First-principles data

Formula  Space group  Case  Method  Remark  Formation energy per atom [eV per atom]
ZnIn₂S₂TeSe  #1  -  rMS-RPBEl  doubtful: it includes the strain energy of another functional's geometry  -0.5
PdTa₂Te₅Se  #8  -  PET-OMat-S (machine-learned potential)  doubtful: it includes the strain energy of another functional's geometry  -0.4
ScPt₂Cd  #123  -  rMS-RPBEl  -  -0.8
Li2TlGaSe4  Aem2  -  OFR2  doubtful: it includes the strain energy of another functional's geometry  -0.8
GeSnS2Te2  P-3m1  -  r2SCAN meta-GGA  doubtful: it includes the strain energy of another functional's geometry  -0.2
CsAgCdTe₂  #119  -  SevenNet-0 (machine-learned potential)  -  -0.6
SbGaCl6  C2  -  rev-vdW-DF2  -  -1.1
Sr2AgO2I  R-3m  -  SevenNet-l3i5 (machine-learned potential)  -  -1.9
V₇Rh  #139  -  HSE06 hybrid DFT  doubtful: it includes the strain energy of another functional's geometry  -0.3
Ta₄AuHgC₂  #187  -  DFT (PBEsol)  -  -0.5
Ti₂CN  #164  ordered P3̄m1 structure with 33% unlike-atom pairs  DFT (PBEsol)  -  -1.2
MgGeTeO₆  #149  -  SCAN  -  -1.9
Au3TeF8  C222  -  DFT (PBEsol)  -  -1.0
Fe₅Sn  #65  -  r2SCAN meta-GGA  -  0.1
Ga₃NBi₂  #123  -  N12  -  0.4
CdZrF₆  #67  -  DFT (PBEsol)  -  -3.1
Sr₂MgAl₃  #8  -  PET-OMat-S (machine-learned potential)  -  -0.2
Mg₅CuNi₂O₈  #123  -  r2SCAN meta-GGA  doubtful  -2.2
AlTi₂C  #65  -  WC  doubtful: it includes the strain energy of another functional's geometry  -0.3
GdAuGe  #194  -  PET-OMat-S (machine-learned potential)  -  -0.8
Mg3Y2O6  R3m  -  rMS-RPBEl  doubtful: it includes the strain energy of another functional's geometry  -2.8
ZnSnSe  #156  -  DFT (PBEsol)  -  -0.2
TiW₃S₇Se  #156  -  r²SCAN+D3(BJ)  -  -1.0
In₄B₂N₃As₃  #156  -  r2SCAN meta-GGA  -  0.3